indium arsenide (InAs) in F-43m, in biaxial tension in (100), equal strains in the plane, free along its normal by PBEsol → mean in-plane Cauchy stress at a biaxial strain of 0.8% 0.57 GPa, mean in-plane Cauchy stress at a biaxial strain of 2% 1.38 GPa, mean in-plane Cauchy stress at a biaxial strain of 4% 2.58 GPa, mean in-plane Cauchy stress at a biaxial strain of 6% 3.60 GPa, mean in-plane Cauchy stress at a biaxial strain of 8% 4.50 GPa, mean in-plane Cauchy stress at a biaxial strain of 10% 5.26 GPa